Within RPBE//rev-vdW-DF2, the reaction 2 NiCp2(g) + 3 Al(CH3)3(g) → Ni2Al3(s) + 69/14 CpH(g) + 61/14 CH4(g) (remark: this method missed its lab check, putting depositions too far uphill) is found to have an electronic reaction energy of -5.17 eV, a reaction free energy with each gas at 1 bar (200 °C) of -6.76 eV, a reaction free energy with each gas at 1 bar (300 °C) of -7.09 eV and a reaction free energy with each gas at 1 bar (400 °C) of -7.40 eV.
Within optB88-vdW//rev-vdW-DF2, the reaction Ir(EtCp)(cod)(g) + 30 HCOOH(g) → Ir(s) + 45 CO(g) + 51/2 H2(g) + 15 H2O(g) (cod: 1,5-cyclooctadiene) (remark: this method missed its lab check, putting depositions too far uphill) is found to have an electronic reaction energy of 45.88 eV, a reaction free energy with each gas at 1 bar (200 °C) of 0.99 eV, a reaction free energy with each gas at 1 bar (300 °C) of -6.75 eV and a reaction free energy with each gas at 1 bar (400 °C) of -14.50 eV.